We ran r2SCAN+rVV10//rev-vdW-DF2 on the reaction Ir(acac)(CO)2(g) + 6 HCOOH(g) → Ir(s) + 13 CO(g) + 13/2 H2(g) + 3 H2O(g) (acac: acetylacetonate) (remark: this method missed its lab check, putting depositions too far uphill) and found that its ZPE-uncorrected reaction energy (electronic energies only) is 15.39 eV, its Gibbs reaction energy at 200 °C, all gases at 1 bar each is 2.82 eV, its Gibbs reaction energy at 300 °C, all gases at 1 bar each is 0.63 eV and its Gibbs reaction energy at 400 °C, all gases at 1 bar each is -1.55 eV. We ran rev-vdW-DF2 on MoCl4(g) → Mo(s) + 2 Cl2(g) (remark: this method missed its lab check, putting depositions too far uphill) and found that its ZPE-uncorrected reaction energy (electronic energies only) is 3.91 eV, its Gibbs reaction energy at 200 °C, all gases at 1 bar each is 3.43 eV, its Gibbs reaction energy at 300 °C, all gases at 1 bar each is 3.34 eV and its Gibbs reaction energy at 400 °C, all gases at 1 bar each is 3.25 eV. When the reaction Ru(cod)(CO)3(g) + 19/2 O2(g) → Ru(s) + 11 CO2(g) + 6 H2(g) (cod: 1,5-cyclooctadiene) is calculated with rev-vdW-DF2 (remark: this method missed its lab check, putting depositions too far uphill), the ZPE-uncorrected reaction energy (electronic energies only) is -38.14 eV, the Gibbs reaction energy at 200 °C, all gases at 1 bar each is -42.58 eV, the Gibbs reaction energy at 300 °C, all gases at 1 bar each is -43.32 eV and the Gibbs reaction energy at 400 °C, all gases at 1 bar each is -44.08 eV. When the reaction MoF6(g) + 7 SiHCl3(g) → MoSi2(s) + 7/2 SiCl4(g) + 3/2 SiF4(g) + 7 HCl(g) is calculated with rev-vdW-DF2 (remark: this method missed its lab check, putting depositions too far uphill), the ZPE-uncorrected reaction energy (electronic energies only) is -2.22 eV, the Gibbs reaction energy at 200 °C, all gases at 1 bar each is -4.34 eV, the Gibbs reaction energy at 300 °C, all gases at 1 bar each is -4.76 eV and the Gibbs reaction energy at 400 °C, all gases at 1 bar each is -5.18 eV.